DFT results

formula & space group & system & theory & electron work function [eV] \\
\hline
CrB-type CaSi & Cmcm & (001) surface, 5.8 Å film & revPBE+D3(BJ) & 3.4 \\
orthorhombic TaNbAsP & Imm2 & (010) slab, 6.8-Å-thick slab & PBEsol & 4.7 \\
PdNiGe & P4/nmm & (001) surface, 6.2 Å film & r2SCAN & 4.4 \\
rhombohedral PtCoOSe & R3m & (11$\bar{2}$0) slab, 4.6-Å-thick slab & PBE & 4.9 \\
hexagonal lutetium monotelluride (LuTe) & P6$_{3}$/mmc & (10$\bar{1}$0) slab, 10.4-Å-thick slab & PBE & 3.4 \\
Ta3Mo2 & Fmmm & (010) surface, 6.9 Å film & PBEsol & 4.8 \\
tetragonal InZrCN & P4/mmm & (110) slab, 4.6-Å-thick slab & LDA & 4.1 \\
manganese(II) bromide (MnBr$_{2}$) & - & Li$_{\mathrm{Mn}}$ defect in a sheet, dopant: Li, 8.33% & PBE & 6.1 \\